| formula | symmetry | system | theory | remark | result |
|---|---|---|---|---|---|
| α-quartz GeO$_{2}$ | - | diffusion of interstitial N, triply positive | RPA+ on r2SCAN's orbitals | this method missed its lab check | migration energy barrier in the [0 0 1] direction 1.27 eV |
| GaS2 | P-1 | (010) surface, ending in S over S and 2 Ga, from the bulk band edges | r2SCAN+rVV10 | - | electron affinity 3.97 eV |